DFT results

GGA-PBEsol gives CaLa₃Se₄ (space group Pm3̄m) an electronic density of states near the Fermi level (within about 0.4 eV) of 0.523 states/eV per atom.
HSE predicts that the neutral Sb_Zn defect (site 1 of 2) in Zn₃GeSb₄ (space group I4̄2m) (32-atom host supercell) has an electronic density of states near the Fermi level (within about 0.4 eV) of 0.329 states/eV per atom.
HISS gives Zr₃IrRhAuZn₃ (space group P3) an electronic density of states near the Fermi level (within about 0.4 eV) of 0.461 states/eV per atom.
HSE predicts that the In_Cu defect in Pt₂CuAl (space group P4/mmm) (x_In = 25%) has an electronic density of states near the Fermi level (within about 0.4 eV) of 0.183 states/eV per atom.